Simulation summary

| Formula | Symmetry | System | Functional | Theoretical direct gap Eg,dir [eV] |
|---|---|---|---|---|
| CsTl2NbTe4(001) | I-42m | slab thickness = 9.0 Å | HSE | 2.480 |
| Ga3P2As | C2/m | (100) surface, 11.8 Å film | HSE | 1.464 |